DFT results

SevenNet-l3i5 (machine-learned potential) run on RuNiAl₃ (space group I4mm, #107) finished: lowest optical phonon at the zone centre (negative if imaginary) = 104.4 cm⁻¹
MACE-MPA-0 (machine-learned potential) run on VW2Si6 (space group C2/m) finished: lowest optical phonon at the zone centre (negative if imaginary) = 136.7 cm⁻¹
MACE-MPA-0 (machine-learned potential) run on zinc silicon nitride (space group R3m, #160) finished: lowest optical phonon at the zone centre (negative if imaginary) = 153.7 cm⁻¹
PET-OMat-S (machine-learned potential) run on Ta2W2Mo (space group Cm) finished: lowest optical phonon at the zone centre (negative if imaginary) = 115.1 cm⁻¹
PET-MAD-S 1.6+D3(BJ) (machine-learned potential) run on BiSbSeTe2 (space group R3m) finished: lowest optical phonon at the zone centre (negative if imaginary) = 40.48 cm⁻¹
r²SCAN+rVV10 run on ZrSnS₄ (space group P2/m, #10) finished: lowest optical phonon at the zone centre (negative if imaginary) = 44.87 cm⁻¹
DFT-PBEsol run on Ti₄CoAlN₂ (space group P6̄m2, #187) finished: lowest optical phonon at the zone centre (negative if imaginary) = 80.46 cm⁻¹
MACE-MPA-0 (machine-learned potential) run on Cu₂NiSn (space group Pmn2₁, #31) finished: lowest optical phonon at the zone centre (negative if imaginary) = 85.97 cm⁻¹
MACE-MPA-0+D3(BJ) (machine-learned potential) run on ScCu₂AlO₄ (space group C2/m, #12) finished: lowest optical phonon at the zone centre (negative if imaginary) = 94.29 cm⁻¹
PET-OMat-S (machine-learned potential) run on CoPtGeSi (space group P2₁, #4) finished: lowest optical phonon at the zone centre (negative if imaginary) = 68.04 cm⁻¹
PET-OMat-S+D3(BJ) (machine-learned potential) run on ordered In₀.₅Ga₀.₅Se (space group R3m, #160) finished: lowest optical phonon at the zone centre (negative if imaginary) = 41.57 cm⁻¹
DFT-PBEsol run on Ti2N2O (space group Cmc21) finished: lowest optical phonon at the zone centre (negative if imaginary) = 106.8 cm⁻¹, mean electronic relative permittivity = 6.027, long-wavelength refractive index (mean over directions) = 2.455